r2SCAN predicts that Ir-193 Mossbauer data on Ca₂Ru₃Ir₂B₄ (calcium ruthenium iridium boride) [#69] has a chemical isomer shift of Ir relative to iridium metal of 0.01 mm/s.
r2SCAN predicts that Ir-193 Mossbauer data on Co-Ir compound CoIr [#59] has a chemical isomer shift of Ir relative to iridium metal of 0.70 mm/s.
r2SCAN gives Ir-193 Mossbauer data on Ni-Ir-Sn compound NiIrSn₂ [#58] a chemical isomer shift of Ir relative to iridium metal of -0.03 mm/s.
r2SCAN gives Ir-193 Mossbauer data on La-Ir-Al compound La₂Ir₂Al [#64] a chemical isomer shift of Ir relative to iridium metal of 1.47 mm/s.
r2SCAN predicts that the 193Ir Mössbauer spectrum of MgRh2IrO6 [R3] has a chemical isomer shift of Ir relative to iridium metal of -1.17 mm/s.
r2SCAN gives Ir-193 Mossbauer data on Y₂IrGe₆ (yttrium iridium germanide) [#64] a chemical isomer shift of Ir relative to iridium metal of -0.08 mm/s.
r2SCAN predicts that Ir-193 Mossbauer data on Y₃MgRhIr₂In₂ [#38] has a chemical isomer shift of Ir relative to iridium metal of 1.64 mm/s.
r2SCAN predicts that Ir-193 Mossbauer data on Mg₄IrPtGe₂ (magnesium iridium platinum germanide) [#187] has a chemical isomer shift of Ir relative to iridium metal of 0.25 mm/s.
r2SCAN gives Ir-193 Mossbauer data on Hf-Ru-Ir-Al compound HfRuIrAl [#216] a chemical isomer shift of Ir relative to iridium metal of 0.23 mm/s and a quadrupole splitting ΔEQ of Ir of 0.00 mm/s.
r2SCAN gives Ir-193 Mossbauer data on Zr-Ir-Au compound Zr₄IrAu [#123] a chemical isomer shift of Ir relative to iridium metal of 1.66 mm/s.
r2SCAN predicts that the 193Ir Mössbauer spectrum of Sc8IrAl2 [Immm] has a chemical isomer shift of Ir relative to iridium metal of 2.39 mm/s.
r2SCAN predicts that Ir-193 Mossbauer data on Mg-Ni-Ir compound Mg₂NiIr [#225] has a chemical isomer shift of Ir relative to iridium metal of 0.27 mm/s and a quadrupole splitting ΔEQ of Ir of 0.00 mm/s.